First-principles data

[DFT-PBEsol] HgGeS, slab cut parallel to the (11-20) plane, about 9 Å thick, with silicon in place of the outermost germanium: mean NN distance = 2.429 Å, geometric thickness (center to center of the outermost atoms) = 7.243 Å, distance from a substituent to the closest unsubstituted atom of the slab = 2.197 Å
[hybrid DFT (HSE06)] SrCu2In5 (C2/m), (001) surface, 8.1 Å film: E_vac − E_F = 4.11 eV
[hybrid DFT (HSE06)] MgZrSb2 (10-10) (P-3m1), film 7.1 angstroms in thickness: calculated bandgap = 0.24 eV
[hybrid DFT (HSE06)] La2AuZn4Al3 (P-4m2), V_Al^{0} (5-fold site), 30-atom supercell, elemental reference states (remark: doubtful: it includes the strain energy of another functional's geometry): defect formation enthalpy ΔH_f = 1.54 eV
[HISS] YSnF7 (P2_1), La_Y, 1/4 substitution: calculated largest gap near E_F = 8.806 eV, calculated occupied-unoccupied gap = 8.806 eV
[SevenNet-l3i5 (machine-learned potential)] IrNiSi4 (R-3m): bulk modulus B_0 = 140 GPa
[PET-MAD-S 1.6 (machine-learned potential)] Sc2HfB6 (P6/mmm), neutral B vacancy, 27-atom cell, from the pure elements: defect formation enthalpy ΔH_f = 2.98 eV
[DFT-PBEsol] Sc3MoN4 (010) (P2/c), film 12.4 angstroms in thickness: surface energy σ = 2.61 J m-2
[DFT (r2SCAN)] K3AgH4 (Imm2): effective mass of electrons = 0.70 m₀
[vdW-DF-cx] AuCu5Sn6 (11-20) (R-3), film 3.6 angstroms in thickness: density of states N(E) averaged over approximately E_F ± 0.2 eV = 0.563 states/eV per atom
[PET-OMAD-S (machine-learned potential)] BaRh2In (R-3m): volume per atom = 25.2 Å3/atom
[MACE-MPA-0 (machine-learned potential)] Sr6Si2SO (C2/m): volume per atom = 29.5 Å3/atom
[AM05] Li2ScMnS4 (P2/m), Cu_i^{0}, 32-atom supercell, elemental reference states (remark: doubtful: it includes the strain energy of another functional's geometry): defect formation enthalpy ΔH_f = 0.58 eV
[DFT (r2SCAN)] Ni12In2AlGa (I4/mmm): density of states N(E) averaged over approximately E_F ± 0.4 eV = 0.701 states/eV per atom, spin polarization near the Fermi level = -48.72 %, largest atomic spin magnetic moment = 0.436 μB
[BEEF-vdW] PdAg2 (001) (Pnma), film 18.1 angstroms in thickness (remark: doubtful: it includes the strain energy of another functional's geometry): surface energy σ = 0.94 J m-2
[AM05] Mg3La3AuIn2 (P31m), V_La^{0}, simulation box of 27 atoms: density of states N(E) averaged over approximately E_F ± 0.4 eV = 0.883 states/eV per atom